DFT results

| Compound | Symmetry | Functional | Remark | Hole conductivity effective mass (directional harmonic mean) [m₀] |
|---|---|---|---|---|
| beryllium selenate (BeSeO4) | I-4 | LDA | doubtful | 2.426 |